Calculated properties

Within transition-state theory on RPBE//r2SCAN+rVV10, the reaction SiH2* → SiH* + H* (decomposition of an adsorbed fragment; the group's H moves to a surface Si atom that is bonded to its site) bridging neighbouring atoms of two dimers in one row (Si and Si) on otherwise clean Si(001)-2×1 at ε∥ = +3.0% (2.51 nm² supercell) (remark: r2SCAN+rVV10 missed its lab check on barriers; a bare dimer is flat rather than buckled in some state; a state with two lone dangling bonds may have a lower, spin-polarized form; on this stretched face a flat dimer may be lower; the reference surface isn't in its lowest form) is found to have a log10 of the rate constant of crossing the barrier in s⁻¹ (from the start of the path, 400 °C) of 8.6, a log10 of the rate constant of crossing the barrier in s⁻¹ (from the start of the path, 600 °C) of 9.7, a log10 of the rate constant of crossing the barrier in s⁻¹ (from the start of the path, 800 °C) of 10.3 and a log10 of the rate constant of crossing the barrier in s⁻¹ (from the start of the path, 1000 °C) of 10.8.

Within PBEsol (partly with r2SCAN force constants) + T-matrix and Boltzmann transport, an antimony substitutional (Sb_Ge) in diamond-cubic germanium (1×10²⁰ cm⁻³ of defects in the +1 charge state, neglecting phonon-carrier scattering) (remark: the same calculation in r2SCAN missed its lab check on dopants that give free carriers; the host's gap nearly or wholly closes in this functional) is found to have a mean phonon-defect scattering rate from the force-constant change alone (0.5 THz) of 0.0013 ns⁻¹, a mean phonon-defect scattering rate from the force-constant change alone (1 THz) of 0.031 ns⁻¹, a mean phonon-defect scattering rate from the force-constant change alone (1.5 THz) of 0.54 ns⁻¹, a mean phonon-defect scattering rate from the force-constant change alone (2 THz) of 7.1 ns⁻¹, a mean phonon-defect scattering rate from the force-constant change alone (3 THz) of 5.1 ns⁻¹ and a mean phonon-defect scattering rate from the force-constant change alone (4 THz) of 0.30 ns⁻¹.